Computed values

formula & system & method & remark & result \\
\hline
5-layer stack of WSe2 in AbA CaC AcA CaC AcA stacking & atomic planes listed from the bottom, A/B/C for anions and a/b/c for cations & rev-vdW-DF2 with spin-orbit coupling & not checked against measurements & valence band edge Ev(K) relative to the vacuum above the top surface -5.032 eV; layer-projected weight of the valence band maximum (VBM) on layer 1 from the bottom 99 %; layer-projected weight of the valence band maximum (VBM) on layer 2 from the bottom 1 %; layer-projected weight of the valence band maximum (VBM) on layer 3 from the bottom 0.00 %; layer-projected weight of the valence band maximum (VBM) on layer 4 from the bottom 0.00 %; layer-projected weight of the valence band maximum (VBM) on layer 5 from the bottom 0.00 % \\
5L-MoS2 in the AbA-BcB-AbA-BcB-AbA configuration & atomic planes listed from the bottom, A/B/C for anions and a/b/c for cations & rev-vdW-DF2 & not checked against measurements & Ev vs. top-surface vacuum level -5.489 eV; conduction band edge with respect to the vacuum level above the slab -4.540 eV \\
AbA/CaC/AbA/BcB-stacked 4-layer WS2 & atomic planes listed from the bottom, A/B/C for anions and a/b/c for cations & DFT-LDA & not checked against measurements & Ev vs. top-surface vacuum level -5.394 eV; conduction band edge with respect to the vacuum level above the slab -4.391 eV \\